First-principles data

Calculations on Ta substituting for Nb in NbVN2 (P-6m2) (11.1% Ta) with PBEsol yield a density of states within about 0.4 eV of the Fermi level of 0.216 states/eV per atom. Calculations on a neutral Al vacancy (next to 8 Al, 3 Nb and 1 Ti) in TiNbAl6 (C2/m) (24-atom cell) with PBEsol yield a density of states within about 0.4 eV of the Fermi level of 0.508 states/eV per atom. With r2SCAN, we obtain for the point defect v$_\text{Si}^{0}$ (site 3 of 4) in trigonal GeSi$_4$C (P3m1, no. 156) (24-atom host supercell) a density of states within about 0.4 eV of the Fermi level of 0.173 states/eV per atom. Calculations on Sn substituting for Nb in WC-type NbN (P-6m2) (under +0.75% of biaxial strain in the (0001) plane, 25% Sn) with PBE yield a density of states within about 0.4 eV of the Fermi level of 0.276 states/eV per atom.